MoCl5 adsorbed on a full inhibitor layer of pyrrole (bound by pyrrole → C4H4N* + ½ H2; 4.6 per nm²) on clean Mo(110) (1.54 nm² cell) was studied in r²SCAN+rVV10 (remark: the adsorbed precursor is ionized, so this holds only at about one per cell), where its nearest-neighbour distance from the molecule's Cl to inhibitor H equals 2.58 Å, its h(Mo) of the precursor above the uppermost heavy atom of the unperturbed layer equals 1.1 Å and its net Bader charge of the adsorbed molecule equals -0.88 e.
Within r²SCAN+rVV10, MoCl5 adsorbed on a full inhibitor layer of butylphosphonic acid (bound by BuPO3H2 → PC4H10O3* + ½ H2; 5.4 per nm²), less one molecule per cell, on clean W(110) (1.48 nm² cell) (remark: the adsorbed precursor is ionized, so this holds only at about one per cell; the reference layer relaxed to a lower form) is found to have a nearest-neighbour distance from the molecule's Cl to inhibitor H of 2.48 Å, a h(Mo) of the precursor above the uppermost heavy atom of the unperturbed layer of 1.0 Å and a net Bader charge of the adsorbed molecule of -0.86 e.
MoCl5 adsorbed on a full inhibitor layer of acetylacetone (enol) (bound by Hacac → C5H7O2* + ½ H2; 2.5 per nm²) on clean Ru(0001) (1.57 nm² cell) was studied in r²SCAN+rVV10 (remark: it binds more strongly between the inhibitors; the adsorbed precursor is ionized, so this holds only at about one per cell), where its nearest-neighbour distance from the molecule's Cl to inhibitor H equals 2.56 Å, its h(Mo) of the precursor above the uppermost heavy atom of the unperturbed layer equals -0.3 Å and its net Bader charge of the adsorbed molecule equals -0.86 e.
Within r²SCAN+rVV10, WCl5 adsorbed on a full inhibitor layer of acetic acid (bound by AcOH → C2H3O2* + ½ H2; 5.6 per nm²) on pristine TiN(100) (1.78 nm² cell) (remark: the adsorbed precursor is ionized, so this holds only at about one per cell) is found to have a nearest-neighbour distance from the molecule's Cl to inhibitor H of 2.67 Å, a h(W) of the precursor above the uppermost heavy atom of the unperturbed layer of 2.4 Å and a net Bader charge of the adsorbed molecule of -0.68 e.
Trichloro(cyclopentadienyl)hafnium adsorbed on a full inhibitor layer of aniline (bound by aniline → C6H6N* + ½ H2; 5.4 per nm²) on bare Cu(111) (1.48 nm² cell) was studied in r²SCAN+rVV10, where its nearest-neighbour distance from the molecule's Cl to inhibitor H equals 2.85 Å, its h(Hf) of the precursor above the uppermost heavy atom of the unperturbed layer equals 4.0 Å and its net Bader charge of the adsorbed molecule equals 0.00 e.